Calculated properties

DFT (r2SCAN) run on monoclinic Sr3Ga2O6 (#4) finished: mass per unit volume = 4.65 g/cc, decomposition energy (negative if stable) = 48 meV/atom, crystal binding energy relative to isolated atoms = 5.15 eV/atom
DFT (r2SCAN) run on Y3In2Ga3O12 (Ia-3d), (100) surface finished: γ_surf = 1.55 J/m^2
DFT (r2SCAN) run on orthorhombic LiMgSbO4 (#74), (110) facet (remark: may be polar) finished: γ_surf = 1.29 J/m^2
r2SCAN+rVV10 run on Mg3PON3 (Pmn21) finished: formation enthalpy = -1.57 eV/atom
DFT (r2SCAN) run on PdTlAs (C2/m) finished: formation enthalpy = -0.24 eV/atom
DFT (PBEsol) run on triclinic Co2Ni13 (#2) finished: total magnetic moment per atom = 0.76 μB/atom
DFT (r2SCAN) run on monoclinic Sc5Te6 (#12), (10-1) facet finished: work function Φ = 3.64 eV
r2SCAN+rVV10 run on orthorhombic Sc5Sb2Te2 (#64), (112) facet finished: γ_surf = 1.01 J/m^2
DFT (r2SCAN) run on tetragonal Pd5PbP (#123) finished: modulus of rigidity = 38 GPa, modulus of elasticity = 106 GPa
hybrid DFT (HSE06) run on tetragonal Ca4Te3S (#123) finished: calculated minimum direct band gap = 2.29 eV, calculated SOC-corrected band gap = 1.99 eV
DFT (r2SCAN) run on orthorhombic La2Ni2Bi (#65) finished: total magnetic moment per atom = 0.00 μB/atom
DFT (r2SCAN) run on tetragonal PtAl5 (#140) finished: mass per unit volume = 5.44 g/cc, decomposition energy (negative if stable) = 36 meV/atom, crystal binding energy relative to isolated atoms = 4.39 eV/atom, DOS at E_F = 0.17 per eV per atom
r2SCAN+rVV10 run on GeIr2O6 (C2/m), (111) surface finished: γ_surf = 1.75 J/m^2
DFT (r2SCAN) run on triclinic Fe4Al3Si (#2) finished: V/N = 13.2 Å³/atom
DFT (r2SCAN) run on NaCaPt2Ge (C2), neutral Ca vacancy finished: ΔM_tot per vacancy = 0.00 μ_B
DFT (r2SCAN) run on rhombohedral LaAgO2 (#166) finished: calculated E_gap = 3.31 eV
the study of a defect (r2SCAN, along one configuration coordinate) run on monoclinic GaAl3N4 (#6), Cr_Ga finished: full width at half maximum of the defect emission at 300 K = 0.60 eV, Huang-Rhys factor of the defect = 9.0
DFT (r2SCAN) run on tetragonal Pt4Cu3Sn (#139) finished: V/N = 14.5 Å³/atom
r2SCAN+rVV10 run on orthorhombic Al4Se3 (#58) finished: total magnetic moment per atom = 0.00 μB/atom
the study of a defect (r2SCAN, along one configuration coordinate) run on Pb3TiO5 (P21), Sc on Ti's site finished: full width at half maximum of the defect emission at 300 K = 0.57 eV, Huang-Rhys factor of the defect = 15.7
DFT (r2SCAN) run on rhombohedral NbVC2 (#166) finished: formation enthalpy = -0.54 eV/atom
r2SCAN+U run on La8Cu7CrO24 (Pm-3m), element: Cr finished: principal component of the electric field gradient at the chromium nucleus = -8.14 10²¹ V/m², η_Q(Cr) = 0.00, quadrupole coupling of ⁵³Cr = 29.51 MHz, quadrupole resonance frequency of ⁵³Cr = 14.76 MHz
DFT (r2SCAN) run on monoclinic La6CoIn2 (#12), (20-1) facet (remark: on (20−1), next to In and La) finished: energy barrier for H2 dissociation from the molecularly adsorbed state (r²SCAN) = 0.03 eV, E_ads(dissociated H2, adjacent fragments, r2SCAN) = -0.97 eV, TS energy for H2 bond scission calculated with the r2SCAN meta-GGA = -0.17 eV
hybrid DFT (HSE06) run on rhombohedral Ba7Ti2Nb4O21 (#166) finished: calculated minimum direct band gap = 4.03 eV
r2SCAN+rVV10 run on orthorhombic iron monotelluride (FeTe) (#67) finished: B_0 = 24 GPa
DFT (r2SCAN) run on GdSi2 (P6/mmm) finished: mass per unit volume = 6.12 g/cc, decomposition energy (negative if stable) = 46 meV/atom, crystal binding energy relative to isolated atoms = 5.03 eV/atom, DOS at E_F = 0.34 per eV per atom [measured: GdSi2 (phase not stated): density 6.4 g/cm³]
DFT (r2SCAN) run on tetragonal CaGeN (#129) finished: formation enthalpy = -0.78 eV/atom
DFT (r2SCAN) run on rhombohedral Mg2PdCu3 (#166), (21-31) facet finished: work function Φ = 3.84 eV
optB86b-vdW run on rhombohedral Sn2SeBr2 (#166) finished: mass per unit volume = 5.08 g/cc, decomposition energy (negative if stable) = 32 meV/atom
r2SCAN+rVV10 run on MgCdZn2Se4 (I-42m), (102) surface finished: γ_surf = 0.54 J/m^2
DFT (r2SCAN) run on Pd13Si2 (P-1), (131) surface finished: work function Φ = 4.95 eV
DFT (r2SCAN) run on tetragonal AgZn2AlO4 (#121) finished: formation enthalpy = -1.82 eV/atom